ωB97X-D3(BJ) run on gas-phase reaction in which CH3CH2I adds oxidatively to the acetylacetonato complex Ir(acac)(CO) to produce Ir(C2H5)(acac)I(CO), acac: acetylacetonate finished: distance in the product between the formerly bonded C and I atoms = 3.44 Å, Mayer bond index for the cleaved C-I bond in the product = 0.04, Ir-C distance in the product (new bond) = 2.05 Å, BO_Mayer(Ir–C) of the new bond in the product = 0.98, Ir-I distance in the product (new bond) = 2.59 Å, BO_Mayer(Ir–I) of the new bond in the product = 0.90
ωB97X-D3(BJ) run on gas-phase oxidative-addition pathway from RhCl(CO) + CH3CH2I to Rh(C2H5)ClI(CO) finished: distance in the product between the formerly bonded C and I atoms = 3.38 Å, Mayer bond index for the cleaved C-I bond in the product = 0.00, Rh-C distance in the product (new bond) = 1.99 Å, BO_Mayer(Rh–C) of the new bond in the product = 0.97, Rh-I distance in the product (new bond) = 2.58 Å, BO_Mayer(Rh–I) of the new bond in the product = 0.99
ωB97X-D3(BJ) run on gas-phase oxidative addition Ir(EtCp) + CH3CH2I → Ir(C2H5)(EtCp)I finished: distance in the product between the formerly bonded C and I atoms = 3.28 Å, Mayer bond index for the cleaved C-I bond in the product = 0.02, Ir-C distance in the product (new bond) = 2.06 Å, BO_Mayer(Ir–C) of the new bond in the product = 0.92, Ir-I distance in the product (new bond) = 2.57 Å, BO_Mayer(Ir–I) of the new bond in the product = 0.92
ωB97X-D3(BJ) run on TS of the oxidative addition Mo(CO)5(g) + CH3CH2I(g) → Mo(C2H5)I(CO)5(g), singlet pathway finished: length of the C-I bond being cleaved = 2.65 Å, bond order (Mayer) of the C–I bond undergoing cleavage = 0.49, d(Mo–C) of the forming bond = 2.84 Å, Mayer bond order (MBO) of the Mo–C bond being formed = 0.37, d(Mo–I) of the forming bond = 2.85 Å, Mayer bond order (MBO) of the Mo–I bond being formed = 0.63
ωB97X-D3(BJ) run on reactant complex (RC) of the oxidative addition RhCl(PF3)(g) + CH3CH2I(g) → Rh(C2H5)ClI(PF3)(g), total spin 1 finished: d(C–I) for the bond broken by the reaction = 2.14 Å, C–I Mayer BO (bond cleaved in the reaction) = 0.99, separation of the rhodium and carbon atoms between which the reaction forms a bond = 3.73 Å, Mayer bond order of the Rh–C bond formed in the reaction = 0.00, separation of the rhodium and iodine atoms between which the reaction forms a bond = 2.74 Å, Mayer bond order of the Rh–I bond formed in the reaction = 0.51
ωB97X-D3(BJ) run on reactant complex of the gas-phase oxidative addition Rh(C2H4)Cp + CH3CH2I → Rh(C2H4)(C2H5)CpI, spin-zero state finished: d(C–I) for the bond broken by the reaction = 2.14 Å, C–I Mayer BO (bond cleaved in the reaction) = 0.99, separation of the rhodium and carbon atoms between which the reaction forms a bond = 3.70 Å, Mayer bond order of the Rh–C bond formed in the reaction = 0.00, separation of the rhodium and iodine atoms between which the reaction forms a bond = 2.58 Å, Mayer bond order of the Rh–I bond formed in the reaction = 0.60
ωB97X-D3(BJ) run on gas-phase oxidative-addition pathway from Ru(CO)3 + CH3CH2I to Ru(C2H5)I(CO)3 finished: distance in the product between the formerly bonded C and I atoms = 4.04 Å, Mayer bond index for the cleaved C-I bond in the product = 0.02, Ru-C distance in the product (new bond) = 2.09 Å, BO_Mayer(Ru–C) of the new bond in the product = 1.02, Ru-I distance in the product (new bond) = 2.63 Å, BO_Mayer(Ru–I) of the new bond in the product = 0.90
ωB97X-D3(BJ) run on gaseous ICN⁻, doublet, anion of: cyanogen iodide finished: internuclear separation R(C–I) = 2.643 Å, internuclear separation R(C–N) = 1.163 Å, angle subtended at C by I and N = 180 deg
ωB97X-D3(BJ) run on gaseous CI4, name: tetraiodomethane finished: center–ligand internuclear distance R(C–I) = 2.118 Å, smallest angle between two C–I bonds at the same C atom = 109 deg, largest I–C–I bond angle = 110 deg
ωB97X-D3(BJ) run on gaseous CI2⁺, doublet, cation of: diiodomethylene finished: center–ligand internuclear distance R(C–I) = 1.929 Å, I-C-I bond angle = 141 deg
ωB97X-D3(BJ) run on the transition state of the gas-phase oxidative addition PtCl2(CO) + CH3CH2I → Pt(C2H5)Cl2I(CO), singlet path finished: length of the C-I bond being cleaved = 2.70 Å, bond order (Mayer) of the C–I bond undergoing cleavage = 0.49, d(Pt–C) of the forming bond = 2.45 Å, Mayer bond order (MBO) of the Pt–C bond being formed = 0.42, d(Pt–I) of the forming bond = 2.54 Å, Mayer bond order (MBO) of the Pt–I bond being formed = 0.70
ωB97X-D3(BJ) run on the gas-phase oxidative addition RhCl(CO)2 + CH3CH2I → Rh(C2H5)ClI(CO)2 finished: distance in the product between the formerly bonded C and I atoms = 3.44 Å, Mayer bond index for the cleaved C-I bond in the product = 0.00, Rh-C distance in the product (new bond) = 2.06 Å, BO_Mayer(Rh–C) of the new bond in the product = 1.04, Rh-I distance in the product (new bond) = 2.59 Å, BO_Mayer(Rh–I) of the new bond in the product = 0.99
ωB97X-D3(BJ) run on gas-phase reaction in which CH3CH2I adds oxidatively to the acetylacetonato complex Ir(acac)(CO)2 to produce Ir(C2H5)(acac)I(CO)2, acac: acetylacetonate (remark: the path may end in a higher isomer of the product) finished: distance in the product between the formerly bonded C and I atoms = 4.82 Å, Mayer bond index for the cleaved C-I bond in the product = 0.16, Ir-C distance in the product (new bond) = 2.10 Å, BO_Mayer(Ir–C) of the new bond in the product = 0.82, Ir-I distance in the product (new bond) = 2.73 Å, BO_Mayer(Ir–I) of the new bond in the product = 0.65